Si(100)-(2×1), with one Cl on each dimer atom, etch step (*O)(*Si)(*SiCl)SiCl + Cl2(g) → (*O)(*SiCl)SiCl2 + *SiCl (Cl2 breaking the Si-Si back bond; O inserted in one of its back bonds), 1.18 nm² cell by r2SCAN+rVV10 (remark: its k-points omit Γ, so the gap may be too wide) -> highest occupied level of the slab (before the step, relative to vacuum) -6.27 eV, lowest unoccupied level of the slab (before the step, relative to vacuum) -4.56 eV, highest occupied level of the slab (after the step, with any gaseous product gone, relative to vacuum) -6.22 eV, lowest unoccupied level of the slab (after the step, with any gaseous product gone, relative to vacuum) -4.59 eV
Ru2Al3 in I4/mmm, tetragonal, Cl on Al's site near Al on Ru's site by r2SCAN + defect scattering theory (remark: not checked against measurements) -> residual resistivity in the dilute limit (averaged over directions) 59.2 μΩ cm per at.%, residual resistivity in the dilute limit (along a) 41.5 μΩ cm per at.%, residual resistivity in the dilute limit (along c) 94.5 μΩ cm per at.%
dangling orbital on indium coordinated by two P and one O in the vicinity of the interface that Al2O3 forms with the In-terminated (001) surface of InP, 0.4 Å into the InP from interface 2, the lower cation-terminated (001) face of InP against Al2O3, total charge 0, reaction: In-H → H in one of that atom's back bonds by RPBE + transition-state theory with a kT/h prefactor (remark: one path at one site in one model; the bonds that change differ from those named; the products have a lower arrangement; not checked against measurements) -> log10 of the zero-point-corrected reverse rate per second (at 125 °C) 2.1, log10 of the zero-point-corrected reverse rate per second (at 400 °C) 6.7
YAG (yttrium aluminum garnet), substitutional Ce impurity at the Y site by DD-RSH-CAM (remark: a further charge may be stable; not checked against measurements) -> highest stable charge 1 e
amorphous In-Ga-Zn-O (In:Ga:Zn = 10:1:1), O atom (of a hydroxyl; neighbours Zn at 2.00 Å (which has 5 O), In at 2.24 Å (6 O), In at 2.32 Å (6 O); H at 0.990 Å; 0.99 Å from the defect) at interstitial H (charge +1; as a hydroxyl; nearest metals Zn at 2.5 Å, In at 2.8 Å, In at 2.9 Å, In at 3.0 Å and In at 3.0 Å) by r2SCAN with a full core hole (remark: such values missed their lab check; a learned potential made the glass; the structure isn't a minimum in HSE06; includes a lasting rearrangement of the glass) -> shift of the onset of the O K-edge absorption (relative to the same atom without the defect) 2.11 eV, shift of the centroid of the O K-edge absorption (relative to the same atom without the defect) 1.09 eV
amorphous In-Ga oxide (In:Ga = 2:1), O atom (bonded to 3 In and 1 Ga; 3.75 Å from the defect) at an O vacancy holding one H (charge -1; as H on metal; the missing O was bonded to 3 In and 1 Ga; nearest metals In at 1.9 Å, Ga at 2.1 Å, In at 2.1 Å, In at 2.6 Å and In at 3.3 Å) by LAK on r2SCAN geometries (remark: such values missed their lab check; a learned potential made the glass; the structure isn't a minimum in HSE06; it may ionize in a larger cell; metals trap two of the electrons, and in HSE06 such forms are almost never as stable as charge +1) -> quadrupole coupling C_Q of ¹⁷O 2.22 MHz
amorphous In-Zn oxide (In:Zn = 2:1), O atom (bonded to 4 In; 3.04 Å from the defect) at an O vacancy (charge +2; the missing O was bonded to 4 In; nearest metals In at 2.1 Å, In at 2.3 Å, In at 2.5 Å, In at 2.6 Å and In at 3.3 Å) by DFT (r2SCAN) (remark: such values missed their lab check; a learned potential made the glass) -> quadrupole coupling C_Q of ¹⁷O 2.35 MHz, field-gradient asymmetry η 0.82
Si nitride Si-N bond cleavage by H2PO4⁻ (Si(NH2)2F-NHSiH3 cluster, aqueous phase), plus 3 explicit H2O, etchant conc. 1 M, proceeding associatively by ωB97M-V/SMD//B3LYP-D4 (remark: this method missed its lab check; probably overstates the barrier, as another protonated group would leave first; rough, as its top isn't a saddle; B3LYP-D4 and ωB97M-V disagree, so the saddle may be misplaced; ωB97M-V's Si-N barriers are far below those from measured etch rates) -> gas-phase electronic part of the Gibbs energy barrier at 25 °C 171.2 kJ/mol, continuum solvation part of the Gibbs energy barrier at 25 °C -84.0 kJ/mol, zero-point part of the Gibbs energy barrier at 25 °C -16.2 kJ/mol, thermal enthalpy part of the Gibbs energy barrier at 25 °C 1.7 kJ/mol, entropic (-TΔS) part of the Gibbs energy barrier at 25 °C -7.4 kJ/mol
monoclinic HfO2 in P21/c, interstitial H next to interstitial O, net spin 1 μB at charge -2 and 0 μB at charge -3, in a metastable form at charge -2 by DD-r2SCAN (remark: one charge is never the lowest (negative U); the pair isn't bound at some charges; the host also self-traps holes; such barriers missed their lab check, and real ones can be far lower) -> Marcus capture barrier (hole capture at charge -3) 0.28 eV
amorphous In-Ga-Zn-O (In:Ga:Zn = 3:2:1), In atom (bonded to 6 O; 3.80 Å from the defect) at an O vacancy holding one H (charge +1; as H on metal; the missing O was bonded to 1 In, 1 Ga and 1 Zn; nearest metals Ga at 1.7 Å, In at 2.0 Å, Zn at 3.2 Å, Ga at 3.2 Å and In at 3.7 Å) by DFT (r2SCAN) (remark: such values missed their lab check, which had only other elements; a learned potential made the glass; includes a lasting rearrangement of the glass) -> quadrupole coupling C_Q of ¹¹⁵In 113 MHz, field-gradient asymmetry η 0.74
4H-silicon carbide, silicon–carbon divacancy (V_Si–V_C), lowest-energy structure taken separately for each charge by hybrid DFT (HSE06) (remark: not checked against measurements) -> change in formation energy at a hydrostatic volume change of -1.5% (charge -1, Fermi level at the valence band top) -24 meV, change in formation energy at a hydrostatic volume change of +1.5% (charge -1, Fermi level at the valence band top) -1 meV, change in formation energy at -2% biaxial strain in the (001) plane (charge -1, Fermi level at the valence band top) -363 meV, change in formation energy at +2% biaxial strain in the (001) plane (charge -1, Fermi level at the valence band top) -116 meV, change in formation energy at -1% strain under uniaxial stress along [100] in the most favourable orientation (charge -1, Fermi level at the valence band top) -141 meV, change in formation energy at +1% strain under uniaxial stress along [100] in the most favourable orientation (charge -1, Fermi level at the valence band top) -73 meV
amorphous In-Ga-Zn-O (In:Ga:Zn = 2:1:3), Ga atom (bonded to 4 O; to 5 O without the defect; 3.36 Å from the defect) at an O vacancy (charge 0; the missing O was bonded to 3 In and 1 Zn; nearest metals In at 2.2 Å, In at 2.3 Å, Zn at 2.4 Å, Zn at 3.2 Å and Zn at 3.2 Å) by DFT (r2SCAN) (remark: not checked against measurements; a learned potential made the glass; it may ionize in a larger cell; includes a lasting rearrangement of the glass; with the core hole its sign may differ) -> initial-state Ga 1s binding-energy shift (relative to its element's mean in the defect-free film) 0.37 eV, initial-state Ga 1s binding-energy shift (relative to the same atom without the defect) 0.48 eV
otherwise clean InN(10-10), reaction In(CH3)2* + H* → InCH3* + CH4(g) (elimination from an adsorbed fragment; the group's CH3 leaves with the other site's H) at two bonded surface atoms (In-H and N-In(CH3)2), 1.61 nm² cell by rev-vdW-DF2//r2SCAN+rVV10 (remark: not checked against measurements; the surface rearranged as it relaxed) -> desorption energy of the gaseous product 0.19 eV
α-quartz silicon dioxide in P3221, trigonal, B interstitial, spin magnetic moments of 0 and 1 μB in charge states +1 and 0, respectively, metastable in charge state +1 by hybrid DFT (HSE06) (remark: one charge is never the lowest (negative U); such values missed their lab check) -> emission width at 0 K (electron capture at charge +1) 0.62 eV, emission width at 0 K (hole capture at charge 0) 0.60 eV
clean β-Si3N4(0001) surface, surface N atom (bonded to 2 Si, and to Si of the adsorbate; 0.2 Å below the adsorbate-free surface's top heavy atom; one of 2 alike) beside reacted trisilylamine (split into H6NSi3 (on N and Si) and 3 × H (on Si)), adsorbed at a surface density of 0.67 × 10¹⁴ per cm² by HSE06 ΔSCF on r2SCAN+rVV10 geometries (remark: its lab check passed, but had no case like this; the surface is metastable, as it has a lower form; other products may be lower) -> core-level N 1s binding energy (from the vacuum level of the adsorbate-free surface, calibrated to one measured line) 403.96 eV, core-level N 1s binding-energy shift (relative to the substrate's own line) 1.30 eV
clean (001) surface of InAs in the β2(2×4) structure, reaction CCl4(g) → CCl3* + Cl* (dissociative adsorption; CCl3 goes to the As atom and Cl to the In atom) at a threefold atom at the trench's edge and the dimer atom that it bears (bare In and bare As), 2.96 nm² supercell by HSE06-D3(BJ)//r2SCAN+rVV10 (remark: not checked against measurements) -> adsorption energy before reaction (negative if bound) -0.64 eV, reaction energy (from the separated reactants to the product) -2.35 eV
amorphous In-Ga-Zn-O (In:Ga:Zn = 5:1:6), In atom (bonded to 6 O at 2.11 to 2.19 Å), defect-free quenched configuration #7 by DFT (r2SCAN) (remark: such values missed their lab check, which had only other elements; a learned potential made the glass) -> quadrupole coupling C_Q of ¹¹⁵In 78 MHz, field-gradient asymmetry η 0.63
missing oxygen atom in amorphous In-Ga-Zn oxide with In, Ga and Zn in the atomic ratio 2:1:1, sample #1 (171 atoms), Fermi level at the CBM, relative to ½O2 by HISS (remark: a learned potential made the glass; not checked against measurements) -> formation energy at the most stable site (charge +2) 2.89 eV
the reaction CH3CH(CH3)OH* → CH3CH(CH2)OH* + H* on Rh(111) precovered with 6.0 Cl per nm², 1.01 nm² cell by rev-vdW-DF2 (remark: this method missed its lab check on clean surfaces' barriers) -> activation barrier from the adsorbed reactant 0.84 eV, energy of the transition state less that on the clean surface, both relative to the gas 0.13 eV
amorphous Ga-Zn oxide (Ga:Zn = 1:5), defect-free, quenched sample 5 by HSE06 ΔSCF on r2SCAN geometries (remark: such values missed their lab check; a learned potential made the glass) -> change in the mean binding-energy difference O 1s less Ga 2p (relative to crystalline β-Ga2O3) -0.18 eV, change in the mean binding-energy difference O 1s less Zn 2p (relative to crystalline ZnO) -0.23 eV
a-InGaZnO4 at a low density of 5.53 g/cm³, Zn atom (neighbours O at 1.92, 1.92 and 2.06 Å; H at 1.72 Å; nearest metal In at 2.80 Å; 1.72 Å from the defect) at an O vacancy with one H 2.2 Å away (charge -1; as H on metal; the missing O was bonded to 2 In and 1 Ga; the metals nearest to the vacant site are In at 1.4 Å, In at 1.9 Å, Ga at 2.9 Å, Zn at 3.0 Å and Ga at 3.1 Å) by r2SCAN ΔSCF (remark: not checked against measurements; a learned potential made the glass; it may ionize in a larger cell; metals trap two of the electrons, and in HSE06 such forms are almost never as stable as charge +1; without the cell's charged background, about 0.2 eV higher per unit of positive charge) -> core-level Zn 2p binding-energy shift (relative to its element's mean in the defect-free film) -0.28 eV
hydroxylated α-Al2O3(0001), with 15.3 bridging OH per nm², band of the antisymmetric C-H stretch of CH3 bonded to Si (6 modes per cell) at the reacting site before the step O-SiMe3* + ZnEt2 → O-ZnEt* + SiMe3Et (earlier: SiMe3(NMe2) binds at O-H and loses NMe2 as HNMe2), 1.4 nm² cell by DFT (PBEsol) -> mean length of the stretching bonds 1.105 Å
Sn at the Σ3 (112)[1-10] symmetric tilt grain boundary (coherent twin) in bcc W, replacing W, 2.71 solute atoms per nm² by PBEsol + Landauer transport (remark: the same calculation in r2SCAN missed its lab check on pure metals' clean boundaries; may not be converged) -> specific resistance added to the clean boundary's 0.495 fΩ m², specific resistance 1.46 fΩ m², mean electron reflection probability 57.4 %, Landauer conductance per area 0.3931 ×10¹⁵ S/m²
out-diffusion of carbon at the (10-11) face of ruthenium, 1.5 C atoms/nm², from the lowest-energy site at a depth of 2.15–4.3 Å to the lowest-energy site within 2.15 Å below the surface by RPBE + harmonic transition-state theory on rescaled rev-vdW-DF2 geometries and vibrations (remark: the same calculation in rev-vdW-DF2 missed its lab check) -> log10 of the rate constant in s⁻¹ (200 °C) -3.3, log10 of the rate constant in s⁻¹ (300 °C) -0.5, log10 of the rate constant in s⁻¹ (400 °C) 1.5
W2C (tungsten semicarbide) in P-31m, trigonal, vacancy-assisted Li migration, substitutional on the W site, paired with V_W by DFT (r2SCAN) (remark: not checked against measurements; activation energies built on it missed their lab check) -> migration barrier (along [001]) 3.21 eV, upper bound on the migration barrier (in all three dimensions) 3.26 eV, top of the highest hop in which the guest moves (above the lowest guest-vacancy pair) 1.23 eV
a-In-Zn-O (cation ratio In:Zn = 1:2), O atom (bonded to 3 In and 1 Zn; 3.90 Å from the defect) at interstitial H (charge +1; as a hydroxyl; nearest metals Zn at 2.4 Å, Zn at 2.4 Å, Zn at 2.5 Å, Zn at 2.6 Å and In at 2.8 Å) by DFT (r2SCAN) (remark: such values missed their lab check; a learned potential made the glass) -> quadrupole coupling C_Q of ¹⁷O -1.85 MHz, field-gradient asymmetry η 0.44
substitutional Ir on the Rh site 0.8 Å below the Si-terminated (011) surface of MnP-type RhSi, crystal axes b, a, c in order of increasing length by RPBE on rescaled rev-vdW-DF2 geometries (remark: the same calculation in rev-vdW-DF2 missed its lab check on pure metals) -> substitution energy (Ir taken from solid Ir, Rh returned to solid Rh) 0.24 eV, segregation energy (from the like site 3.3 Å deep, negative if this site is favored) 0.01 eV
gaseous InF3(NHMe2), name: (dimethylamine)trifluoroindium by G0W0@ωB97X-D3(BJ)//ωB97X-D3(BJ) (remark: not checked against measurements) -> binding energy of occupied level 14 (counted from the highest, with levels of like energy grouped) 25.2 eV, binding energy of occupied level 15 (counted from the highest, with levels of like energy grouped) 25.2 eV, binding energy of occupied level 16 (counted from the highest, with levels of like energy grouped) 30.5 eV, binding energy of occupied level 17 (counted from the highest, with levels of like energy grouped) 34.5 eV
MgZnO2 in Pmc21, orthorhombic, substitutional Mn impurity at the Mg site, alloy with ordered site occupancies by hybrid DFT (HSE06) (remark: this method missed its lab check on levels) -> emission width at 300 K (electron capture at charge +1) 0.78 eV
Ir(acac)(CO)2 + AlCl3 → IrCl(CO)2 + Al(acac)Cl2 (gas phase), acac: acetylacetonate by ωB97X-D3(BJ) -> reaction entropy at 298 K and 1 bar 19.3 J/(mol K)
a regular As-As bond near the interface of Al2O3 on As-terminated GaAs(001), 1.5 Å into the GaAs from interface 2, the lower As-terminated (001) face of GaAs against Al2O3, total charge +1, reaction: among the atoms of As-H-As, a step that breaks As-H, As-As and O-Al and forms As-As, As-Al and O-H by r2SCAN + transition-state theory with a kT/h prefactor (remark: one path at one site in one model; a more direct path may be much lower; an end point may not be fully relaxed; more than one step, with one saddle converged; not checked against measurements) -> log10 of the zero-point-corrected forward rate per second (at 125 °C) -16.7, log10 of the zero-point-corrected forward rate per second (at 400 °C) -4.4
polar o-ZrO2 with 12.5% of the cations replaced by La and 3.12% of the O sites left vacant as compensation, epitaxially strained to the (001) plane of the polar phase at -2% biaxial strain, in its own lowest-energy orientation, single Zr28La4O62 SQS by DFT (LDA) (remark: not checked against measurements; the best-oriented polar phase is strongly distorted) -> energy relative to the monoclinic film -54.6 meV per formula unit